SiCl4(ads) on bare β-phase Si3N4(0001), coverage 0.67 × 10¹⁴ cm⁻², molecular state by r²SCAN+rVV10 (remark: the surface is metastable, as it has a lower form; at best metastable, as a reacted form is lower in r2SCAN+rVV10) → shortest Cl-Si bond length between adsorbate and surface 2.19 Å, shortest Si-N bond length between adsorbate and surface 1.72 Å, largest Si-Cl bond length change upon adsorption 0.259 Å
AlCl3 adsorbed on bare 4H-SiC(11-20), coverage 0.93 per nm², intact by r²SCAN+rVV10 → shortest Cl-Si bond length between adsorbate and surface 2.27 Å, shortest Al-C bond length between adsorbate and surface 1.95 Å, largest Al-Cl bond length change upon adsorption 0.175 Å